DFT-HSE06 run on CuAgGeS2Te in P1 (remark: doubtful: it includes the strain energy of another functional's geometry) finished: energy of mixing from Ag2GeS2Te and Cu2GeS2Te in the Imm2 structure = -0.923 meV/atom
SG4 run on CuAg3Ge2S4Te2 in P1, triclinic finished: energy of mixing from Ag2GeS2Te and Cu2GeS2Te in the Imm2 structure = 0.197 meV/atom